When a free-standing (011) film of 5 cation layers cut from polar orthorhombic (Pmn21) HfO2 (indexed on a 3.4 × 5.1 × 3.8 Å cell, at -1.5% biaxial strain, bare, faces named by its polarization as cut) is calculated with PBEsol on r2SCAN+rVV10 geometries (remark: not checked against measurements), the energy of the corresponding bulk at the same strain with respect to unstrained monoclinic (P21/c) bulk is 132.4 meV per cation. When a freestanding (111)-oriented film of cubic ZrO2 (P-43m, 5 cation layers thick) (-4.5% biaxial strain, clean surfaces, symmetry-constrained) is calculated with PBEsol on r2SCAN+rVV10 geometries (remark: not checked against measurements), the energy of the corresponding bulk at the same strain with respect to unstrained monoclinic (P21/c) bulk is 189.6 meV per cation.